Simulation summary

Task: estimate the HSE06 hybrid DFT result for the (0 1 0) Sc<sub>4</sub>AsTe<sub>4</sub> surface (C2/m) (film 4.0 angstroms in thickness).
Answer: density of states within about 0.2 eV of the Fermi level 0.439 states/eV per atom

Q: What does rev-vdW-DF2 give for the (10-10) surface of ZrOsAs (P-62m) (11.3 Å film)?
A: The density of states within about 0.2 eV of the Fermi level is 0.532 states/eV per atom.

Q: What does r2SCAN meta-GGA give for the (1 1 0) Sc<sub>2</sub>RuBi surface (P4/mmm) (film 6.9 angstroms in thickness) (remark: doubtful)?
A: The density of states within about 0.2 eV of the Fermi level is 0.713 states/eV per atom.

Q: What does GGA-PBEsol give for the (0 0 1) La<sub>2</sub>Sb surface (Pnma) (film 21.0 angstroms in thickness)?
A: The density of states within about 0.2 eV of the Fermi level is 1.202 states/eV per atom.

Q: What does r2SCAN meta-GGA give for a (110)-oriented film of LuCd (thickness t ≈ 13 Å)?
A: The density of states within about 0.2 eV of the Fermi level is 0.755 states/eV per atom.

Q: What does r2SCAN meta-GGA give for the (10-11) 4H-Ag surface (P6<sub>3</sub>/mmc) (film 11.4 angstroms in thickness)?
A: The density of states within about 0.2 eV of the Fermi level is 0.289 states/eV per atom.

Q: What does GGA-PBEsol give for a (100)-oriented film of La<sub>2</sub>AgSn<sub>2</sub> (thickness: approx. 8 Å, indexing: ordered cell, substitution: Y for outermost La)?
A: The density of states within about 0.2 eV of the Fermi level is 0.701 states/eV per atom.

Task: estimate the HISS result for the (1 0 1) Mg<sub>5</sub>Pt<sub>3</sub> surface (I4/mcm) (film 7.0 angstroms in thickness) (remark: doubtful).
Answer: density of states within about 0.2 eV of the Fermi level 0.317 states/eV per atom

Task: estimate the GGA-PBEsol result for TiRh5 (Cmmm).
Answer: density of states within about 0.2 eV of the Fermi level 1.071 states/eV per atom, shear modulus (Hill average) 149.2 GPa, Young's modulus (Hill average) 377.9 GPa, Poisson's ratio (Hill average) 0.266, longitudinal speed of sound in a polycrystal 6.413 km/s and transverse speed of sound in a polycrystal 3.620 km/s

Q: What does v2-sregTM give for Sc2In3 (P4/m)?
A: The density of states within about 0.2 eV of the Fermi level is 0.701 states/eV per atom.

Q: What does GGA-PBEsol give for the (1 0 0) Zr<sub>2</sub>Zn<sub>3</sub> surface (Fdd2) (film 9.3 angstroms in thickness)?
A: The density of states within about 0.2 eV of the Fermi level is 1.244 states/eV per atom.

Task: estimate the r2SCAN meta-GGA result for Sc<sub>3</sub>Ru<sub>2</sub>Al (P4/mmm).
Answer: density of states within about 0.2 eV of the Fermi level 0.468 states/eV per atom

Q: What does GGA-PBEsol give for RuRh (P-3m1)?
A: The density of states within about 0.2 eV of the Fermi level is 1.001 states/eV per atom and the mean Fermi velocity is 4.583 10⁵ m/s.

Task: estimate the HISS+SOC result for Au<sub>3</sub>Sb<sub>2</sub> (Pbam) (remark: doubtful).
Answer: density of states within about 0.2 eV of the Fermi level 0.272 states/eV per atom

Task: estimate the GGA-PBEsol result for the (1 0 0) LaNiRuGe<sub>2</sub> surface (I-4m2) (film 8.1 angstroms in thickness) (remark: doubtful: the cells may differ in a second way, such as a distortion that only some of them made, so their differences needn't come from the stated change).
Answer: density of states within about 0.2 eV of the Fermi level 0.634 states/eV per atom

Task: estimate the GGA-PBEsol result for the (0 1 0) Fe<sub>2</sub>Pt<sub>2</sub>Pd<sub>5</sub> surface (C2/m) (film 3.8 angstroms in thickness).
Answer: density of states within about 0.2 eV of the Fermi level 1.062 states/eV per atom and spin polarisation near the Fermi level -24.56 %

Task: estimate the GGA-PBEsol result for the (0 0 1) rock-salt TaC surface (Fm-3m) (film 8.9 angstroms in thickness).
Answer: density of states within about 0.2 eV of the Fermi level 0.307 states/eV per atom

Q: What does r2SCAN meta-GGA give for the (0001) BaPb<sub>3</sub> surface (R-3m) (film 5.7 angstroms in thickness) (remark: doubtful)?
A: The density of states within about 0.2 eV of the Fermi level is 0.492 states/eV per atom.

Task: estimate the SOGGA result for the (10-10) ScCu<sub>3</sub>Ga<sub>2</sub> surface (P6<sub>3</sub>/mmc) (film 7.2 angstroms in thickness).
Answer: density of states within about 0.2 eV of the Fermi level 0.511 states/eV per atom

Task: estimate the r2SCAN-L result for AgSn<sub>4</sub>Se<sub>5</sub> (I4/m).
Answer: density of states within about 0.2 eV of the Fermi level 0.324 states/eV per atom

Task: estimate the DFT-LDA result for the (11-20) BaCaIrGa surface (R3m) (film 4.3 angstroms in thickness).
Answer: density of states within about 0.2 eV of the Fermi level 0.677 states/eV per atom

Task: estimate the WC result for the (11-20) ordered ScTe<sub>0.5</sub>Se<sub>0.5</sub> surface (P-6m2) (film 9.7 angstroms in thickness).
Answer: density of states within about 0.2 eV of the Fermi level 0.785 states/eV per atom

Q: What does r2SCAN+SOC give for the (1 1 0) Ta<sub>8</sub>Sn surface (I4/mmm) (film 20.8 angstroms in thickness)?
A: The density of states within about 0.2 eV of the Fermi level is 1.039 states/eV per atom.

Task: estimate the HSE06 hybrid DFT result for the (10-11) surface of La4InGa2 (R-3m) (4.5 Å film).
Answer: density of states within about 0.2 eV of the Fermi level 0.996 states/eV per atom